At the SG4 level, Ga6N2P2BiSb in P1 shows a volume per atom of 19.1 Å³/atom.
At the r²SCAN+SOC level, GaAl3AsSb3 in P3m1, trigonal shows a heat of formation of -0.28 eV atom⁻¹.
At the MACE-MPA-0 (machine-learned potential) level, MgTaN2 in I41/amd, tetragonal (remark: without LO-TO splitting) shows a highest optical phonon frequency at Γ of 508 cm^-1.
According to LAK, MnCu in P4/mmm (on the lattice of MnPd) has an electronic DOS in a window of about ±0.4 eV centered on the Fermi energy of 0.465 states/eV per atom and a max. atomic spin moment m_s of 4.127 μ_B.
According to MACE-MPA-0 (machine-learned potential), Au6LiAg in Cmmm (-0.75% uniaxial strain along [010]) (remark: without LO-TO splitting) has a highest optical phonon frequency at Γ of 249 cm^-1.
According to MACE-MPA-0 (machine-learned potential), TiAu2 in I4/mmm, tetragonal ([100] axis strained uniaxially by +2.4%) has a frequency of the lowest Γ-point optical mode (negative values denote imaginary frequencies) of 108.0 cm^-1.
At the DFT-HSE06 level, BaGa2O4 in P21 shows a calculated smallest direct gap of 4.955 eV, an orientationally averaged effective hole mass (harmonic average) of 1.516 mₑ, a Hill-averaged shear modulus G_H of 36.44 GPa, a Young's modulus E in the Hill approximation of 94.49 GPa, a Voigt-Reuss-Hill Poisson ratio ν_VRH of 0.297 and a longitudinal sound velocity v_l (polycrystalline) of 4.974 km/s.
At the MACE-MPA-0 (machine-learned potential) level, Ga5N2P2As in R3m (on the lattice of Al5N2P2As) shows a frequency of the lowest Γ-point optical mode (negative values denote imaginary frequencies) of 47.52 cm^-1.
At the DFT-r2SCAN level, BaN6 in Fddd, orthorhombic shows a frequency of the lowest Γ-point optical mode (negative values denote imaginary frequencies) of 48.94 cm^-1, an orientationally averaged electronic relative permittivity ε_r,∞ of 2.855 and a directionally averaged long-wavelength refractive index of 1.690.
At the DFT-r2SCAN level, Ag2CaSnCl6 in R3, rhombohedral shows a calculated smallest direct gap of 3.556 eV.
According to DFT-r2SCAN, PdAl in R-3m has an electronic DOS in a window of about ±0.4 eV centered on the Fermi energy of 0.307 states/eV per atom, a Hill-averaged shear modulus G_H of 53.68 GPa, a Young's modulus E in the Hill approximation of 145.9 GPa, an elastic stiffness constant C11 of 266.9 GPa, an elastic stiffness constant C12 of 131.7 GPa and an elastic stiffness constant C13 of 116.3 GPa.
At the PET-MAD-S 1.6+D3(BJ) (machine-learned potential) level, Zn4SeTe3 in Pmm2, orthorhombic shows a heat of formation of -0.63 eV atom⁻¹.
At the LAK level, AlGa3N2As2 in P3m1, trigonal (remark: doubtful: it includes the strain energy of another functional's geometry) shows a heat of formation of -0.22 eV atom⁻¹.
According to DFT-r2SCAN, KAgCu2Br4 in I222, orthorhombic has a frequency of the lowest Γ-point optical mode (negative values denote imaginary frequencies) of 34.48 cm^-1, an orientationally averaged electronic relative permittivity ε_r,∞ of 3.657 and a directionally averaged long-wavelength refractive index of 1.912.
According to PET-OMat-S+D3(BJ) (machine-learned potential), ScAl4N5 in I-4m2, tetragonal has a Hill-averaged shear modulus G_H of 89.22 GPa, a Young's modulus E in the Hill approximation of 230.4 GPa, an elastic stiffness constant C11 of 355.6 GPa, an elastic stiffness constant C12 of 51.48 GPa, an elastic stiffness constant C13 of 143.6 GPa and an elastic stiffness constant C33 of 268.3 GPa.
According to DFT-r2SCAN, ScGaAlN3 in Imm2, orthorhombic (-3% biaxial strain parallel to (001)) has a cell parameter a of 2.914 Å, a b lattice parameter of 4.221 Å, a c-axis length of 9.118 Å, a crystal density of 5.439 g cm⁻³, an average nearest-neighbor distance ⟨d_NN⟩ of 2.040 Å and a minimum first-shell distance around N of 2.005 Å.
According to rev-vdW-DF2, Lu3TlC in Pm-3m, cubic (using the La3TlC cell parameters) has an electronic DOS in a window of about ±0.2 eV centered on the Fermi energy of 0.189 states/eV per atom.
According to DFT-PBEsol, Ga2AlP2As in Cm, monoclinic ([100] axis strained uniaxially by +1.6%) has a volume per atom of 21.2 Å³/atom.
According to sX-LDA, CuC4N3 in Ima2 has a calculated electronic band gap of 4.23 eV.
According to DFT-HSE06, InAlGe2 in P4/mmm, tetragonal (remark: doubtful: it relaxed to a cell whose proportions differ from the given one's by over 8%) has an elastic stiffness constant C11 of -16.27 GPa, an elastic stiffness constant C12 of 86.12 GPa, an elastic stiffness constant C13 of 33.88 GPa, an elastic stiffness constant C33 of 73.39 GPa and an elastic stiffness constant C44 of 14.48 GPa.
According to DFT-HSE06, Ti2W3 in R-3m, rhombohedral has an electronic DOS in a window of about ±0.2 eV centered on the Fermi energy of 0.874 states/eV per atom.
According to DFT-r2SCAN, SnPtS3Se in Cm has a calculated electronic band gap of 0.70 eV.
According to DFT-PBEsol, Ba2HgO2Br2 in C2/m has a volume per atom of 25.6 Å³/atom.
According to GW (G0W0@HSE06), ScAlO3 in Pmc21, orthorhombic has a calculated electronic band gap of 6.54 eV.
According to DFT-r2SCAN, Sr4GeTeI2 in P2/m has a calculated electronic band gap of 0.40 eV.
At the HISS level, Be2GeSiAs4 in I-4, tetragonal shows an orientationally averaged effective hole mass (harmonic average) of 0.221 mₑ.
According to DFT-PBEsol, gamma-WO3 ([010] axis strained uniaxially by +3%) (remark: doubtful: the cells may differ in a second way, such as a distortion that only some of them made, so their differences needn't come from the stated change) has an E_strained − E_unstrained of 0.960 meV per atom and a σ (uniaxial, tension positive) of 1.559 GPa.
According to DFT-r2SCAN, anti-B-sesquioxide-type Mg3N2 in C2/m has a calculated electronic band gap of 2.14 eV. Experimentally, Mg3N2 (anti-bixbyite, Ia-3) has a band gap of 2.8 eV.
According to DD-RSH-CAM, HfThCl8 in I-4m2, tetragonal (+1% biaxial strain parallel to (110)) has a calculated smallest direct gap of 5.914 eV.
At the PBEsol+SOC level, zircon-type DyVO4 shows a magnetic moment per atom of 0.82 μ_B/atom.
At the PBEsol+DMFT level, NiTa in P4/nmm, tetragonal shows a maximum PM-phase persistent d-shell moment of 0.022 μ_B, a largest instantaneous d-shell magnetic moment of 1.041 μ_B and an effective mass enhancement of 1.107.
At the PET-OMAD-S (machine-learned potential) level, LaScSi in I4/mmm, tetragonal shows a Hill-averaged shear modulus G_H of 26.05 GPa, a Young's modulus E in the Hill approximation of 69.39 GPa, an elastic stiffness constant C11 of 168.0 GPa, an elastic stiffness constant C12 of -19.58 GPa, an elastic stiffness constant C13 of 52.04 GPa and an elastic stiffness constant C33 of 114.8 GPa.